Computed values

SmPdP in P63/mmc, No. 194 by PBEsol, Reuss's bound at 300 K => Reuss lower bound on the bulk modulus at T = 300 K from GGA-PBEsol 115 GPa
Mg4CuTl5 in P4/m, No. 83 by PBEsol, Reuss's bound at 300 K => Reuss lower bound on the bulk modulus at T = 300 K from GGA-PBEsol 36.1 GPa
MoNiP2 in P63/mmc, No. 194 by PBEsol, Reuss's bound at 300 K => Reuss lower bound on the bulk modulus at T = 300 K from GGA-PBEsol 202.7 GPa
Y2Zn17 in R-3m, No. 166 by PBEsol, Reuss's bound at 300 K => Reuss lower bound on the bulk modulus at T = 300 K from GGA-PBEsol 89.1 GPa
TbRu2CP in Cmcm by PBEsol, Reuss's bound at 300 K => Reuss lower bound on the bulk modulus at T = 300 K from GGA-PBEsol 204 GPa
LiAgTe in P4/nmm, No. 129 by PBEsol, Reuss's bound at 300 K => Reuss lower bound on the bulk modulus at T = 300 K from GGA-PBEsol 33 GPa
Mg2Co5SiB2 in P4/mbm, No. 127 by PBEsol, Reuss's bound at 300 K => Reuss lower bound on the bulk modulus at T = 300 K from GGA-PBEsol 196.9 GPa
Yb2Pd2In in P4/mbm, No. 127 by PBEsol, Reuss's bound at 300 K => Reuss lower bound on the bulk modulus at T = 300 K from GGA-PBEsol 74 GPa
otavite (CdCO3) in R-3c, No. 167 by PBEsol, Reuss's bound at 300 K => Reuss lower bound on the bulk modulus at T = 300 K from GGA-PBEsol 91.2 GPa [observed: bulk modulus 97 GPa]
PrOsIrB2 in Fdd2, No. 43 by PBEsol, Reuss's bound at 300 K => Reuss lower bound on the bulk modulus at T = 300 K from GGA-PBEsol 200 GPa
BaNb2O6 in P-3, No. 147 by PBEsol, Reuss's bound at 300 K => Reuss lower bound on the bulk modulus at T = 300 K from GGA-PBEsol 76.7 GPa
Zn2Ga7P9 in Imm2, No. 44 by PBEsol, Reuss's bound at 300 K => Reuss lower bound on the bulk modulus at T = 300 K from GGA-PBEsol 79.6 GPa
NiIn2 in I4/mcm, No. 140 by PBEsol, Reuss's bound at 300 K => Reuss lower bound on the bulk modulus at T = 300 K from GGA-PBEsol 81.4 GPa
Hf2Zr3Ir3N in P63/mcm, No. 193 by PBEsol, Reuss's bound at 300 K => Reuss lower bound on the bulk modulus at T = 300 K from GGA-PBEsol 194.5 GPa
Ge2P in F-43m by PBEsol, Reuss's bound at 300 K => Reuss lower bound on the bulk modulus at T = 300 K from GGA-PBEsol 53.1 GPa
B2 ErMg by PBEsol, Reuss's bound at 300 K => Reuss lower bound on the bulk modulus at T = 300 K from GGA-PBEsol 43.4 GPa